Simulation summary

Task: estimate the DFT-LDA result for FeRuAl6 [Pmn21] (remark: doubtful: it includes the strain energy of another functional's geometry).
Answer: E_mix (ref. FeAl3 and RuAl3, both P42/mnm) 5.361 meV per atom